First-principles data

Calculations on BaHgZnF₆ in P312 with DFT (r2SCAN) yield a magnitude of e²qQ/h at the Hg site of 101 MHz and a highest nuclear quadrupole resonance frequency of mercury of 50.5 MHz.